[PBEsol+DMFT] CoPd4Ga5 (P4/mmm): largest persistent d-electron local moment in the paramagnet = 0.349 μB, largest instantaneous d-shell magnetic moment = 1.371 μB, quasi-particle mass in units of the bare band mass = 1.273
[PBEsol+DMFT] ReMoSe₄ (Cmm2): largest persistent d-electron local moment in the paramagnet = 0.095 μB, largest instantaneous d-shell magnetic moment = 1.763 μB, quasi-particle mass in units of the bare band mass = 1.042
[PBEsol+DMFT] DyNi₂Pb (Fm-3m): largest persistent d-electron local moment in the paramagnet = 0.108 μB, largest instantaneous d-shell magnetic moment = 0.969 μB, quasi-particle mass in units of the bare band mass = 1.361
[PBEsol+DMFT] CrS (P6₃/mmc), +2.4% isotropic strain within the (0001) plane: largest persistent d-electron local moment in the paramagnet = 3.045 μB, largest instantaneous d-shell magnetic moment = 3.364 μB
[PBEsol+DMFT] NbWGe₂Si₂ (C2/m): largest persistent d-electron local moment in the paramagnet = 0.046 μB, largest instantaneous d-shell magnetic moment = 1.719 μB, quasi-particle mass in units of the bare band mass = 1.048
[PBEsol+DMFT] TiTaFePt (F-43m): largest persistent d-electron local moment in the paramagnet = 1.408 μB, largest instantaneous d-shell magnetic moment = 2.111 μB, quasi-particle mass in units of the bare band mass = 2.718
[PBEsol+DMFT] Ca3SnNb2O9 (P-3m1): largest persistent d-electron local moment in the paramagnet = 0.304 μB, largest instantaneous d-shell magnetic moment = 1.501 μB, quasi-particle mass in units of the bare band mass = 1.316
[PBEsol+DMFT] PdCuAsO (P4/nmm), +1.5% isotropic strain within the (001) plane: largest persistent d-electron local moment in the paramagnet = 0.399 μB, largest instantaneous d-shell magnetic moment = 0.858 μB, quasi-particle mass in units of the bare band mass = 1.851
[PBEsol+DMFT] WRu2Zn (P4/mmm): largest persistent d-electron local moment in the paramagnet = 0.000 μB, largest instantaneous d-shell magnetic moment = 1.476 μB, quasi-particle mass in units of the bare band mass = 1.089
[PBEsol+DMFT] Mn₂InN (P6₃/mmc) (remark: not the ground state): largest persistent d-electron local moment in the paramagnet = 1.770 μB, largest instantaneous d-shell magnetic moment = 2.602 μB, quasi-particle mass in units of the bare band mass = 4.097
[PBEsol+DMFT] KCrS₂O₈ (P-3): largest persistent d-electron local moment in the paramagnet = 2.937 μB, largest instantaneous d-shell magnetic moment = 3.070 μB
[PBEsol+DMFT] TiAl₂ (Cmmm): largest persistent d-electron local moment in the paramagnet = 0.131 μB, largest instantaneous d-shell magnetic moment = 1.649 μB, quasi-particle mass in units of the bare band mass = 1.154
[PBEsol+DMFT] TaNiPt (C2/m): largest persistent d-electron local moment in the paramagnet = 0.054 μB, largest instantaneous d-shell magnetic moment = 1.044 μB, quasi-particle mass in units of the bare band mass = 1.126
[PBEsol+DMFT] anti-rutile Ti₂N: largest persistent d-electron local moment in the paramagnet = 0.112 μB, largest instantaneous d-shell magnetic moment = 1.562 μB, quasi-particle mass in units of the bare band mass = 1.185
[PBEsol+DMFT] TaRuCoCu (Pmmm): largest persistent d-electron local moment in the paramagnet = 0.458 μB, largest instantaneous d-shell magnetic moment = 1.470 μB, quasi-particle mass in units of the bare band mass = 1.554
[PBEsol+DMFT] NbRuO₄ (Cmmm), constrained to the NbGeO₄ lattice: largest persistent d-electron local moment in the paramagnet = 0.674 μB, largest instantaneous d-shell magnetic moment = 1.406 μB, quasi-particle mass in units of the bare band mass = 2.126